When a surface Ta atom (bonded to 10 Ta, and to C and F of the adsorbate; 0.1 Å above the adsorbate-free surface's top heavy atom; one of 3 alike) beside reacted hexafluorobutadiene (split into 4 × F (on Ta) and C4F2 (on Ta)) on clean (110) surface of tantalum (coverage 0.81 × 10¹⁴ cm⁻²) is calculated with r²SCAN on r²SCAN+rVV10 geometries (remark: other products may be lower), the ground-state Bader charge of Ta is 0.56 e, the Bader charge of Ta with the core hole (hole charge included) is -0.14 e and the range (max − min) of Ta 4f7/2 shifts over like atoms in the initial-state approximation is 0.18 eV.
When a C atom (bonded to 2 H, C and Zn, and to Hf of the surface) of intact adsorbed ZnEt2 on monoclinic HfO2 with a fluorinated (001) face carrying bridging fluorine at an areal density of 7.6 nm⁻² (coverage 0.95 × 10¹⁴ cm⁻²) is calculated with r²SCAN ΔSCF on r²SCAN+rVV10 geometries (remark: its lab check passed, but had no case like this; one of several forms of this termination; the surface is metastable, as it has a lower form), the C 1s core-level binding energy (CLBE, from the surface's pre-adsorption vacuum level, aligned to one measured peak) is 289.28 eV.
We ran r²SCAN on an H atom (of a hydroxyl; nearest O at 0.976 and 1.87 Å; its O has Ga at 1.87 Å (which has 4 O), Zn at 2.03 Å (4 O)) at interstitial H (charge -1; as a hydroxyl; nearest metals Ga at 2.3 Å, Zn at 2.4 Å, Ga at 2.6 Å, Ga at 2.7 Å and Zn at 2.8 Å) in amorphous gallium-zinc oxide (1:2 Ga:Zn) (remark: such values missed their lab check, which had only other elements; a learned potential made the glass; it may ionize in a larger cell; metals trap two of the electrons, and in HSE06 such forms are almost never as stable as charge +1) and found that its C_Q (e²qQ/h) of ²H is 0.258 MHz and its asymmetry ηQ of the quadrupole coupling tensor is 0.12.
We ran HSE06 on an As dangling bond backed by one each of As, Ga and In, with an OH group added, near the interface of Al2O3 on As-terminated In0.5Ga0.5As(001) (within In0.5Ga0.5As at 1.3 Å from interface 2, formed by Al2O3 and the lower In0.5Ga0.5As(001) surface terminated by arsenic) (remark: one site in one model; the passivant doesn't stay bonded at the defect; the defect moves or rebonds away from this site; its depth differs with its charge; this method missed its lab check) and found that its isotropic part of the 75As hyperfine tensor at the atom with the largest spin, charge state -1 is 907.1 MHz.
When a Sc substitutional on Al neighboring a native N interstitial in aluminum nitride (charge +2, spin 1/2, about Cs symmetry, nucleus: Al with 4 N at 1.86 to 1.92 Å, 3.37 Å from the atom with the most spin, mean of 2 alike) is calculated with DD-PBE0 on HSE06 geometries, the ²⁷Al nuclear quadrupole coupling constant (NQCC) is 4.33 MHz and the integrated spin magnetization in the atom's Voronoi volume is 0.001 electrons.
We ran HSE06-D3(BJ)//r²SCAN+rVV10 with a ωB97M-V cluster correction on the reaction N-SiBr3* + NH3 → N-SiBr2(NH2)* + HBr (co-reactant's ligand exchange; following N-H* + SiBr4 → N-SiBr3* + HBr; the grafted Si is bonded to one NH of the surface) on β-Si3N4(0001) with 6.0 NH2 and 6.0 NH per nm² (1.50 nm² cell) (remark: r2SCAN+rVV10 missed its lab check on barriers) and found that its forward barrier from the adsorbed state is 0.52 eV, its ΔE‡ relative to separated reactants is 0.15 eV, its reverse energy barrier starting from an intermediate is 0.37 eV and its largest energy rise from any state to any later state along the reaction coordinate, including product desorption is 0.63 eV.
When Be on Ga's site next to Ca on Ga's site in wurtzite GaN (P63mc) (charge -1, spin 1/2, about C1 symmetry, nucleus: Ga with 4 N at 1.92 to 1.96 Å, 1.96 Å from the atom with the most spin) is calculated with PBEsol on HSE06 geometries (remark: the sign means little, as η is near 1), the CQ(⁶⁹Ga) is -10.9 MHz.
We ran HSE06-D3(BJ)//r²SCAN+rVV10 on the etch step (*Si)(*SiF)SiF2 + F(g) → (*SiF)SiF3 + *Si• (F• breaking the Si-Si back bond; once the site has reacted with 1 F2) on Si(110) surface with each topmost Si atom bonded to one F atom (simulation box with 1.25 nm² in-plane area) (remark: not checked against measurements) and found that its product energy minus the sum of the isolated reactant energies is -4.00 eV and its reaction energy at the most favourable site found (product relative to separated reactants) is -4.53 eV.